{"formula": "mu-Mo6Co7", "xc": "DFT (PBEsol)", "magnetic moment per atom [μ_B/atom]": 0.1}
{"formula": "Mg6MnAs2", "sg": "P-62c, No. 190", "xc": "DFT (r2SCAN)", "remark": "not the ground state", "magnetic moment per atom [μ_B/atom]": 0.4}
{"formula": "C10H8Cl2CuI2N2", "sg": "P-1, No. 2", "case": "under uniaxial strain of +0.5% in the [100] direction", "xc": "r²SCAN+D3(BJ)", "magnetic moment per atom [μ_B/atom]": 0.0}
{"formula": "MnSO4", "sg": "Cmcm, No. 63", "case": "biaxially strained by -3.6% in the (001) plane", "xc": "PBEsol+U", "magnetic moment per atom [μ_B/atom]": 0.8}